crystal; symmetry; system; functional; remark; result
Ta3ZrW2 intermetallic; P4/mmm; -; DFT-PBEsol; -; "C33 276.6 GPa; C44 64.21 GPa; isotropic Poisson ratio (VRH) 0.353; v_L (polycrystal) 4.242 km/s; shear sound speed (polycrystalline) 2.020 km/s; Debye characteristic temperature from elastic data 260.2 K"
WNi2 intermetallic; Cmcm; -; RPA@r2SCAN; -; formation energy from the elements -0.02 eV per atom
SrAu2GaSn intermetallic; I-4m2; -; vdW-DF2; doubtful: it relaxed to a cell whose proportions differ from the given one's by over 8%; density of states N(E) averaged over approximately E_F ± 0.2 eV 0.554 states/eV per atom
Hf2ZrRuN4; P-6m2; -; r2SCAN+D3(BJ)-ATM+SOC; -; V/N 11.3 Å³/atom
BaIr intermetallic; R-3m; -; DFT-HSE06; -; V/N 38.0 Å³/atom
ZrNbC (zirconium niobium carbide); P-62m; -; DFT-HSE06; -; density of states N(E) averaged over approximately E_F ± 0.2 eV 0.631 states/eV per atom
BrF5MnRb2; I4mm; -; RS-DDH; -; total magnetic moment per atom 0.33 μB per atom
half-Heusler AuScSn; F-43m; -; DFT-r2SCAN; -; formation energy from the elements -0.86 eV per atom
Ru2Al3; I4/mmm; -; MS2; -; density of states N(E) averaged over approximately E_F ± 0.2 eV 0.239 states/eV per atom
Sc4In3N7; R3m; -; r2SCAN+rVV10; -; formation energy from the elements -1.29 eV per atom
Ga4HgP4Se; R3m; -; optB86b-vdW; -; effective mass of electrons 0.07 m0
Na3In2GaO6; P-31m; -2% uniaxial strain along [0001]; DFT-r2SCAN; -; "length of lattice vector a 5.413 Å; c lattice constant 5.543 Å; density 5.481 g cm⁻³; mean NN distance 2.166 Å; smallest first-neighbour distance of indium 2.184 Å; first-shell In bond distance (max.) 2.184 Å"